Computed values

With PBEsol+DMFT, we obtain for the (100) surface of Ti3Ru4Al (space group I4/mmm) (6.4 Å film) a largest lasting moment of a d shell in the paramagnet of 0.106 μB, a largest instantaneous moment of a d shell of 1.563 μB and a mass enhancement of the quasiparticles of 1.155.